the gas-phase dissociative ionization e⁻ + IrH2 → IrH⁺ + H + 2 e⁻ by PBE0-D3(BJ)//ωB97X-D3(BJ) (remark: not checked against measurements) => 0 K thermochemical threshold energy 11.80 eV
bare Mo(110) surface, inhibitor layer of chlorotrimethylsilane (bound by SiMe3Cl → SiC3H9* + Cl*), 1.54 nm² periodic slab model by r²SCAN+rVV10 (remark: this method missed its lab check on layers' densities and losses; its electronic state is in doubt) => full-layer coverage, until sites run out or further molecules gain over 0.7 eV less than the first 2.0 molecules per nm²